When fcc Au(001) (8.3 Å thick) is calculated with DFT (PBE), the DOS within ~0.2 eV of E_F is 0.315 states/eV per atom.

When the (010) surface of In3GaP2As2 (Cm) (8.3 Å film) is calculated with DFT (PBE), the electron affinity (EA) is 3.9 eV.